| Formula | Space group | System | Method | Local moment on the solute [μB] | Change in the total moment from the defect [μB] |
|---|---|---|---|---|---|
| bcc iron | Im-3m, no. 229 | Ta_Fe | RPBE | -0.6 | -3.3 |